With r2SCAN+rVV10, we obtain for monoclinic Bi$_8$Cs$_2$Se$_{13}$ [P2$_1$/m] an average atomic basin volume of cesium from Bader analysis of 37.4 Å^3, an average atomic basin volume of bismuth from Bader analysis of 24.7 Å^3 and an average atomic basin volume of selenium from Bader analysis of 34.1 Å^3.